Crystal; Symmetry; Case; Functional; Remark; Result
dissociative electron attachment to gas-phase PbCl producing Pb⁻ and Cl; -; -; CCSD(T)//ωB97X-D3(BJ); not checked against measurements; 0 K thermochemical limit for the reaction 2.69 eV
gas-phase dissociative electron attachment e⁻ + HfCl4(OMe2) → HfCl3(OMe2)⁻ + Cl; -; -; PBE0-D3(BJ)//ωB97X-D3(BJ); not checked against measurements; 0 K thermochemical limit for the reaction 4.40 eV
gas-phase dissociation Zr(NMe2)2(OH)2⁻ → Zr(NMe2)2(OH) + OH⁻; -; -; ωB97M-V//ωB97X-D3(BJ); "not checked against measurements; the ion is at best metastable"; 0 K dissociation energy 3.25 eV
gas-phase reaction Zn(hfac)2 → Zn(hfac) + hfac; -; hfac: hexafluoroacetylacetonato; a collision-limit estimate on ωB97M(2)//PBE0-D3(BJ); not checked against measurements; "upper-limit estimate of log10(k∞ / s⁻¹) at T = 200 °C -26.8; upper-limit estimate of log10(k∞ / s⁻¹) at T = 300 °C -18.3; upper-limit estimate of log10(k∞ / s⁻¹) at T = 400 °C -12.3"
amorphous In-Ga-O with In:Ga = 1:1; -; O atom (bonded to 2 In and 1 Ga at 1.84 to 2.16 Å), pristine, quenched model 1; HSE06 on r2SCAN geometries; "such values missed their lab check; a learned potential made the glass"; ¹⁷O quadrupolar coupling constant C_Q 4.05 MHz
reaction SiHF2* → SiHF* + F* on Ru/Si-terminated CsCl-type RuSi(110); -; -; RPBE//rev-vdW-DF2; not checked against measurements; reaction energy with each species adsorbed separately 0.90 eV
aqueous Si–H oxidation of SiHF2-H with peracetic acid as the oxidant; -; 3 additional explicit water molecules, 1 M etchant, stepwise oxidation; DLPNO-CCSD(T)/CBS//B3LYP-D4 plus ωB97M-V/SMD solvation; this method missed its lab check; "complexation free energy at 25 °C (reactant complex minus separated reactants) 30.3 kJ mol⁻¹; first transition-state free energy with respect to infinitely separated reactants (silicon–oxygen bond formation and hydrogen transfer, 25 °C) 36.2 kJ mol⁻¹; Gibbs free energy change for forming the intermediate adduct from the separated reactants at 25 °C 34.4 kJ mol⁻¹; second transition-state free energy at 25 °C for oxygen–hydrogen bond formation with hydrogen transfer and cleavage of the Si–H and O–O bonds, referenced to infinitely separated reactants 75.3 kJ mol⁻¹; relative Gibbs energy of the post-reaction complex (25 °C, separated reactants as zero) -446.2 kJ mol⁻¹"
NH3 on hydroxylated β-Ga2O3(010) with 5.8 μ1-OH and 5.8 bridging OH per nm²; -; not dissociated, surface concentration 0.73E14 cm-2; RPBE-D3//r2SCAN+rVV10; not checked against measurements; E_slab+ads − E_slab − E_ads,free -1.03 eV
gas-phase dissociative ionization e⁻ + BF3(thf) → BF3⁺ + THF + 2 e⁻; -; thf: tetrahydrofuran; ωB97M-V//ωB97X-D3(BJ); not checked against measurements; 0 K thermochemical limit for the reaction 15.95 eV
Ti5Si3; P63/mcm; O migration by the interstitial mechanism, in the fastest direction, along [001], under 1 bar each of H2O and H2, as if the solution stayed dilute and no compound formed; PBEsol + harmonic transition-state theory on rescaled r2SCAN geometries and vibrations; "not checked against measurements; beyond the dilute limit, so only a formal value"; "log10 P (permeability in atoms/m/s, T = 100 °C) 28.2; log10 P (permeability in atoms/m/s, T = 400 °C) 24.4; log10 P (permeability in atoms/m/s, T = 800 °C) 22.8"
bond scission of adsorbed NH2NH that gives NH2N* and H* on rhodium (111); -; -; harmonic transition-state theory on rev-vdW-DF2; this method missed its lab check on barriers; "log10 of the forward rate constant in s⁻¹ at 200 °C 1.9; log10 of the forward rate constant in s⁻¹ at 300 °C 3.9; log10 of the forward rate constant in s⁻¹ at 400 °C 5.4; 300 °C reverse rate constant per site at unit coverages, log10(k/s⁻¹) 1.2"
alpha-quartz O2Si; P3221; point defect Ir_{i}, overall spin moment 0 μB when the defect charge is +3, 1 μB when it is +2, metastable arrangement when it is +2; HISS; "a lower electronic state was found; an unsure charge correction; such barriers missed their lab check, and real ones can be far lower"; "classical h⁺ capture barrier (CCD curve crossing, q_initial = +2) 0.12 eV; Marcus-theory energy barrier to hole capture, initial charge +2 0.11 eV"
clean Cu(111) surface; -; "reaction Ru(EtCp)2 → C14H17Ru* + H* (by C-H scission; Ru(EtCp)2 = bis(ethylcyclopentadienyl)ruthenium) at a full inhibitor layer of ethanol (bound by EtOH → C2H5O* + ½ H2; 4.7 per nm²), less one molecule per cell,, 1.48 nm² supercell, gas pressure 10 Pa"; transition-state theory on optB88-vdW//r2SCAN+rVV10; "not checked against measurements; an unconfirmed saddle; the inhibitors move aside, over an unknown barrier; with estimated vibrations"; "Arrhenius Ea of the reaction from the adsorbed state at 250 °C 1.42 eV; log10 k_fwd (k_fwd in s⁻¹, adsorbed reactant) at 250 °C 0.2; log10(k_−1/s⁻¹) for the reverse step at 250 °C 4.2; decadic logarithm of the reaction probability per incident molecule at 250 °C -10.1"
H/Ru(0001) (1 ML, fcc hollow); -; "C atom (in C6H18N3Sn; bonded to 3 H and N; one of 6 alike) of reacted Sn(NMe2)4 (split into C6H18N3Sn (on Ru) and C2H7N (with H from the slab, with no bond to the surface)), surface coverage 0.99 nm⁻²"; r2SCAN on r2SCAN+rVV10 geometries; other products may be lower; "net Bader charge of the carbon atom in the ground state 0.39 e; max–min spread in initial-state C 1s chemical shifts among like atoms 0.13 eV"
AA-stacked bilayer MoS2 (parallel, AbA AbA); -; vertical pressure Pz = 8 GPa, site labels in bottom-up order, uppercase anions; rev-vdW-DF2; "not checked against measurements; sensitive to the choice of valence shells"; "energy (enthalpy) difference with respect to the AbA BcB configuration 325.35 meV per unit cell; vertical distance between the nearest atomic planes of adjacent layers 3.118 Å"
4H-CSi; P63mc; point defect Be_{C}, 4H polytype, quasicubic carbon site, -2 charge state; HSE06; -; "on-site IFC of Be (softest axis) 24.3 eV/Å²; Be self-force constant in the principal direction of intermediate stiffness 25.0 eV/Å²; maximum principal value of the onsite force-constant tensor Φii of the beryllium atom 25.0 eV/Å²"
gas-phase reaction AlH2Cp → AlH2 + Cp; -; -; a collision-limit estimate on ωB97M-V//PBE0-D3(BJ) with Lindemann falloff; not checked against measurements; upper-limit log10 k (k in s⁻¹) at 300 °C with 100 Pa of N2 as bath gas -12.9
amorphous Ga-Zn-O with Ga:Zn = 1:5; -; "O atom (bonded to 4 Zn; 3.15 Å from the defect) at an O vacancy holding one H (charge -1; as H on metal; the missing O was bonded to 1 Ga and 2 Zn; nearest metals Zn at 1.8 Å, Zn at 2.1 Å, Zn at 2.7 Å, Zn at 2.7 Å and Ga at 2.9 Å)"; r²SCAN; "such values missed their lab check; a learned potential made the glass; metals trap two of the electrons, and in HSE06 such forms are almost never as stable as charge +1; the sign means little, as η is near 1"; "¹⁷O quadrupolar coupling constant C_Q -1.77 MHz; quadrupole asymmetry parameter η 0.99"
reaction Ti(CH3)CpCl2* + H* → TiCpCl2* + CH4* on Al-terminated Al3Ti(110); -; -; rev-vdW-DF2; this method puts whole depositions too far uphill; reaction energy with each species adsorbed separately -1.14 eV
rutile GeO2; -; point defect Ga_{i}, at the energy minimum of the migration path; r²SCAN; "a rival form or path lies close; not checked against measurements"; "lowest eigenvalue of the elastic dipole tensor in charge state +3, with the Fermi level at the VBM (positive for lattice expansion) 23.9 eV; intermediate principal value of the elastic dipole tensor (positive = expansive) for charge state +3, Fermi level at the VBM 24.0 eV; P1 in the +3 charge state for EF = Ev (elastic dipole principal values ordered P1 ≥ P2 ≥ P3, positive for dilatation of the crystal) 42.3 eV"
EI fragmentation Si(GeH3)Cl3 + e⁻ → [GeH3]⁺ + SiCl3 + 2e⁻ (gas phase); -; -; PBE0-D3(BJ)//ωB97X-D3(BJ); not checked against measurements; 0 K thermochemical limit for the reaction 11.09 eV
bixbyite In2O3; Ia-3; point defect P_{O}, defect charge +1, P in a relaxed off-site position, scattering by free carriers excluded, 1e20 defects per cm³; r2SCAN + T-matrix and Boltzmann transport; this method missed its lab check on dopants that give free carriers; "average phonon-defect scattering rate at 0.5 THz due to the mass difference only 0.00026 ns⁻¹; average phonon-defect scattering rate at 1 THz due to the mass difference only 0.0041 ns⁻¹; average phonon-defect scattering rate at 1.5 THz due to the mass difference only 0.020 ns⁻¹; average phonon-defect scattering rate at 2 THz due to the mass difference only 0.065 ns⁻¹; average phonon-defect scattering rate at 3 THz due to the mass difference only 0.24 ns⁻¹; average phonon-defect scattering rate at 4 THz due to the mass difference only 0.32 ns⁻¹"
H2O adsorbed on bare Ag(111); -; coverage 0.87 per nm², intact; vdW-DF2; the same calculation in r2SCAN+rVV10 missed its lab check; E_slab+ads − E_slab − E_ads,free -0.21 eV
bond scission of adsorbed BHF2 that gives BF2* and H* on molybdenum (111); -; -; optB88-vdW//rev-vdW-DF2; "the same calculation in rev-vdW-DF2 missed its lab check; no saddle was found on the path"; "E_max(proposed path) − E(adsorbed reactant) 0.18 eV; peak energy of the proposed reaction pathway with respect to the gaseous reactant -1.01 eV"
gas-phase dissociative electron attachment e⁻ + BHEt → BH + C2H5⁻; -; -; ωB97M-V//ωB97X-D3(BJ); not checked against measurements; 0 K thermochemical limit for the reaction 3.64 eV
cubic O3Sc2; -; point defect P_{i}; r2SCAN with HSE06 band edges; a lower state may be missing; q_max (stable charge states) 5 e
CH3CH2C adsorbed on Si-terminated PtSi(011) (axes b < a < c); -; -; RPBE//rev-vdW-DF2; "the same calculation in rev-vdW-DF2 missed its lab check; the surface itself rearranges"; energy of formation from CH4(g) and H2(g) 3.92 eV
polar orthorhombic (Pca21) Hf0.5Zr0.5O2 with Mn on 9.38% of the cation sites and compensating vacancies on 4.69% of the O sites; -; stress-free, one quasi-random Zr15Hf14Mn3O61 cell, uniform polarization reversal through the tetragonal structure; r2SCAN+rVV10; "not checked against measurements; the tetragonal structure is distorted; the reversed state isn't stable"; activation energy to reach the tetragonal phase 12.8 meV per formula unit
Lu2Pt; Pnma; at the r2SCAN equilibrium geometry, lattice constants ordered b < a < c; LAK; -; "specific Sharvin conductance, (001) plane 0.342 ×10¹⁵ S/m²; specific Sharvin conductance, (100) plane 0.224 ×10¹⁵ S/m²; specific Sharvin conductance, (010) plane 0.415 ×10¹⁵ S/m²; specific Sharvin conductance, (110) plane 0.366 ×10¹⁵ S/m²; specific Sharvin conductance, (101) plane 0.272 ×10¹⁵ S/m²; specific Sharvin conductance, (011) plane 0.389 ×10¹⁵ S/m²"
O vacancy near the interface of m-HfO2(001) on a-SiO2; -; a-SiO2 side, 2.0 Å from interface 1, site with 2 Si nearest neighbors; HSE06; "one site in one model; a nearby site is lower; a lower state of another sort isn't counted; this method missed its lab check"; "defect level (+2/0) measured from the valence band edge of monoclinic HfO2 4.15 eV; thermodynamic transition level (+2/0) below the monoclinic HfO2 CBM 1.54 eV; (+2/0) charge transition level above the VBM of amorphous SiO2 4.69 eV; thermodynamic transition level (+2/0), energy below the conduction band minimum of amorphous SiO2 2.78 eV"
BaMg4Si3; P4/mmm; r2SCAN structure; HSE06; its Fermi surface is small, so slight doping could change this greatly; "a-axis ρ₀λ figure of merit in the constant-mean-free-path approximation 134 ×10⁻¹⁶ Ω m²; (ρ₀λ)_c, constant mean free path 240 ×10⁻¹⁶ Ω m²; ρλ (constant λ, from direction-averaged σ) 157 ×10⁻¹⁶ Ω m²"
gaseous ZnCl2(NH3); -; name: amminedichlorozinc; binary-encounter-Bethe (BEB) theory on Hartree-Fock orbitals with an ωB97M-V threshold; not checked against measurements; "maximum total electron-impact ionization cross section 12.3 Å²; electron ionization (EI) cross-section peak energy 74 eV"